{"formula": "wurtzite gallium mononitride", "sg": "No. 186", "case": "Ge dopant on a N site (Ge_N), charge +1, spin 1, about C3v symmetry, nucleus: Ga with 3 N at 1.90 to 1.92 Å and 1 Ge at 2.35 Å, 2.35 Å from the atom with the most spin, mean of 3 alike", "xc": "HSE", "remark": "the isotropic part lacks core polarization", "smallest-magnitude principal value of the ⁶⁹Ga hyperfine tensor [MHz]": -7.22, "⁶⁹Ga principal hyperfine coupling constant (second largest in magnitude) [MHz]": -7.38, "⁶⁹Ga A-tensor eigenvalue of largest magnitude [MHz]": 73.9}
{"formula": "indium gallium zinc oxide", "sg": "No. 10", "case": "Mn dopant on a Ga site (Mn_Ga), Ga and Zn ordered in rows, charge +1, spin 3/2, about Cs symmetry, nucleus: Ga with 4 O at 1.88 to 1.90 Å, 3.15 Å from the atom with the most spin", "xc": "HSE", "remark": "the isotropic part lacks core polarization", "smallest-magnitude principal value of the ⁶⁹Ga hyperfine tensor [MHz]": 11.7, "⁶⁹Ga principal hyperfine coupling constant (second largest in magnitude) [MHz]": 12.0, "⁶⁹Ga A-tensor eigenvalue of largest magnitude [MHz]": 15.2}
{"formula": "monoclinic gallium sesquioxide", "case": "Mg dopant on a Ga site complexed with H in an interstitial position (Mg_Ga–H_i), charge +1, spin 1/2, on the Ga site with 6 O at a mean 2.00 Å, about C1 symmetry, nucleus: Ga with 4 O at 1.80 to 1.92 Å, 1.92 Å from the atom with the most spin", "xc": "HSE", "remark": "the isotropic part lacks core polarization", "smallest-magnitude principal value of the ⁶⁹Ga hyperfine tensor [MHz]": -71.8, "⁶⁹Ga principal hyperfine coupling constant (second largest in magnitude) [MHz]": -76.8, "⁶⁹Ga A-tensor eigenvalue of largest magnitude [MHz]": -79.9}